DFT results

Q: What does PET-OMat-S (machine-learned potential) give for a neutral Ge vacancy defect (4-fold site) in Sr2Au4ZnGe3 (P-4m2) (vs. pure elements, 30 atoms/cell)?
A: The E_f is 1.04 eV.

Task: estimate the MS0 result for a Sb substitutional on Cu in ilmenite-type CuVO3 (R-3) (site fraction 1/8) (remark: doubtful: it includes the strain energy of another functional's geometry).
Answer: substitution energy 0.07 eV

Q: What does DSH give for a Cs substitutional on K in KBa2O6I (R-3) (site fraction 1/4)?
A: The theoretical maximum bandgap in the neighbourhood of the Fermi energy is 6.613 eV and the theoretical ε(lowest unoccupied) − ε(highest occupied) is 6.613 eV.

Q: What does DFT-LDA give for a Hf substitutional on Ti (6-fold site) in Ti4C3Bi (P63/mmc) (with 12.5% hafnium)?
A: The electronic density of states near the Fermi level (within about 0.4 eV) is 0.498 states/eV per atom.

Task: estimate the optB86b-vdW result for a (0001)-oriented TaZn3 surface (P63/mmc) (film thickness 15.5 Å).
Answer: electronic density of states near the Fermi level (within about 0.2 eV) 0.587 states/eV per atom

Task: estimate the DFT (PBEsol) result for a neutral Al vacancy defect (site 4 of 5) in Ga2Al5Sb7 (R3m) (vs. pure elements, 42 atoms/cell) (remark: doubtful).
Answer: E_f 2.27 eV

Q: What does DFT (PBEsol) give for InGa5Bi6 (C2/m) (remark: doubtful)?
A: The electronic density of states near the Fermi level (within about 0.4 eV) is 0.457 states/eV per atom.

Q: What does WC give for Li2AgAsSe2S2 (Fmm2) (remark: doubtful: it includes the strain energy of another functional's geometry)?
A: The formation energy is -0.52 eV atom⁻¹.